Computed values

- tetragonal La4Ni3O10 [I4/mmm, no. 139], -0.8% biaxial strain in the (001) plane: GGA-PBEsol relative change in the (001) interplanar spacing 0.725 %
- tetragonal RhCuAl2 [P4mm, no. 99], -1% biaxial strain in the (001) plane: GGA-PBE (remark: doubtful) relative change in the (001) interplanar spacing 0.834 %
- tetragonal LiInO2, -3% biaxial strain in the (001) plane: GGA-PBEsol relative change in the (001) interplanar spacing 6.428 %
- tetragonal ordered Ta0.5Nb0.5Ru [P4/mmm, no. 123], +1.6% biaxial strain in the (001) plane: GGA-PBEsol relative change in the (001) interplanar spacing -1.828 %
- tetragonal HfVO4 [P-421m, no. 113], +1% biaxial strain in the (001) plane: GGA-PBEsol relative change in the (001) interplanar spacing -0.646 %
- CrTi3ZrN5 [I4mm], -2.4% biaxial strain in the (001) plane: GGA-PBEsol relative change in the (001) interplanar spacing 1.124 %
- tetragonal FePd3Cu3Al [P-4m2, no. 115], +2.4% biaxial strain in the (001) plane: GGA-PBEsol relative change in the (001) interplanar spacing -3.058 %
- Ti2AgCu [P4mm], +1.5% biaxial strain in the (001) plane: GGA-PBE relative change in the (001) interplanar spacing -1.856 %
- tetragonal CaSn3Se2S2 [P4/mmm, no. 123], -2% biaxial strain in the (001) plane: GGA-PBEsol relative change in the (001) interplanar spacing 0.484 %
- tetragonal WMoCuAl5 [P4/mmm, no. 123], -1.6% biaxial strain in the (001) plane: GGA-PBE (remark: doubtful) relative change in the (001) interplanar spacing 0.662 %
- tetragonal SrCaGaTaO6 [I-4, no. 82], +3.6% biaxial strain in the (001) plane: r2SCAN meta-GGA relative change in the (001) interplanar spacing -2.547 %
- tetragonal CrO [P42/mmc, no. 131], +1.6% biaxial strain in the (001) plane: r2SCAN meta-GGA relative change in the (001) interplanar spacing -1.163 %
- tetragonal perovskite BaTiO3, -3.6% biaxial strain in the (001) plane: GGA-PBE relative change in the (001) interplanar spacing 11.41 %
- tetragonal RuIr [P4/mmm, no. 123], +2.25% biaxial strain in the (001) plane: GGA-PBEsol relative change in the (001) interplanar spacing -1.748 %
- tetragonal Zn4ZrP2As2 [P4/mmm, no. 123], +2% biaxial strain in the (001) plane: GGA-PBEsol relative change in the (001) interplanar spacing -1.197 %
- tetragonal ordered Ba0.5Ca0.5TiO3 [P4/mmm, no. 123], +1% biaxial strain in the (001) plane: GGA-PBEsol relative change in the (001) interplanar spacing -0.597 %
- tetragonal Pt2Cu3Al5 [P4/mmm, no. 123], +1.5% biaxial strain in the (001) plane: GGA-PBE relative change in the (001) interplanar spacing -1.934 %
- tetragonal ordered K0.5Na1.5Ga3 [I4mm, no. 107], -3% biaxial strain in the (001) plane: DFT-LDA relative change in the (001) interplanar spacing 1.424 %
- TiNbRu4Al2 [P4/mmm], -1% biaxial strain in the (001) plane: r2SCAN meta-GGA relative change in the (001) interplanar spacing 0.821 %
- tetragonal Ca2Mn2N [P4/mmm, no. 123], +0.5% biaxial strain in the (001) plane: GGA-PBE relative change in the (001) interplanar spacing -0.144 %
- tetragonal Fe2Co3Ni3 [P-4m2, no. 115], +1% biaxial strain in the (001) plane: DFT-LDA relative change in the (001) interplanar spacing -1.192 %
- tetragonal YSiGeNbS8 [I-4m2, no. 119], -2% biaxial strain in the (001) plane: DFT-LDA relative change in the (001) interplanar spacing 1.101 %
- tetragonal Fe5Co4Pd [P4/mmm, no. 123], -2% biaxial strain in the (001) plane: GGA-PBE relative change in the (001) interplanar spacing 2.743 %
- tetragonal NaLaRu2O6 [I-42m, no. 121], -0.8% biaxial strain in the (001) plane: GGA-PBE relative change in the (001) interplanar spacing 0.610 %
- tetragonal ordered NaReAs0.5P0.5 [P4mm, no. 99], -1.5% biaxial strain in the (001) plane: GGA-PBE relative change in the (001) interplanar spacing 1.242 %
- tetragonal ordered Hf0.5Zr0.5O2 [P-4m2, no. 115], +0.8% biaxial strain in the (001) plane: GGA-PBEsol relative change in the (001) interplanar spacing -0.321 %
- tetragonal ordered KTa0.5Nb0.5O3 [P4mm, no. 99], -2% biaxial strain in the (001) plane: GGA-PBE relative change in the (001) interplanar spacing 4.365 %
- tetragonal NiAl2 [I4/mmm, no. 139], -1% biaxial strain in the (001) plane: GGA-PBEsol relative change in the (001) interplanar spacing 1.479 %
- CoF2 [P42/mnm], -1.6% biaxial strain in the (001) plane: GGA-PBEsol relative change in the (001) interplanar spacing 1.504 %
- tetragonal Pb2ZrNbO6 [P4mm, no. 99], +2.4% biaxial strain in the (001) plane: r2SCAN meta-GGA relative change in the (001) interplanar spacing -2.164 %
- KCuH3 [I4/mcm], +3% biaxial strain in the (001) plane: GGA-PBE relative change in the (001) interplanar spacing -0.722 %
- tetragonal Rb4FeSbCl12 [P4/mmm, no. 123], -1% biaxial strain in the (001) plane: GGA-PBE relative change in the (001) interplanar spacing 1.114 %